Within r2SCAN+rVV10, a loss peak (mostly the O-H stretch of weakly hydrogen-bonded OH bonded to two Zn) in the infrared difference spectrum (after less before, reacting groups only, field normal to the surface, 20 cm-1 line width) of the step O-H* + O-MoO2Cl* → (O)2MoO2* + HCl (earlier: MoO2Cl2 binds at O-H and loses Cl as HCl) on amorphous InGaZnO4 with 6.9 OH per nm² (1.2 nm² cell) (remark: not checked against measurements; one small patch, and a learned potential made the glass; the product may have lower forms) is found to have an IR int. loss (normalized per cell, height-matched single line) of 39 km/mol.
Within r2SCAN+rVV10, a loss peak (mostly the O-H stretch of OH bonded to Hf and Si) in the infrared difference spectrum (after less before, reacting groups only, field normal to the surface, 20 cm-1 line width) of the step O-Hf(OMe)3* → O-HfH(OMe)2* + H2C=O (earlier: Hf(OMe)4 monomer binds at O-H and loses OMe as MeOH) on alpha-cristobalite SiO2 (101) surface carrying 4.9 × 10¹⁴ single silanols/cm² (1.6 nm² cell) (remark: not checked against measurements; the product may have lower forms) is found to have an IR int. loss (normalized per cell, height-matched single line) of 13 km/mol.
Within r2SCAN+rVV10, a loss peak (mostly the N-H stretch of hydrogen-bonded NH2 bonded to Hf and Si) in the infrared difference spectrum (after less before, reacting groups only, field normal to the surface, 20 cm-1 line width) of the step N-HfCl3* + NH3 → N-HfCl2(NH2)* + HCl (earlier: HfCl4 binds at N-H and loses Cl as HCl) on β-Si3N4(0001) with surface densities of 6.0 nm⁻² for NH2 and 6.0 nm⁻² for NH (1.5 nm² cell) (remark: not checked against measurements; the product may have lower forms) is found to have an IR int. loss (normalized per cell, height-matched single line) of 30 km/mol.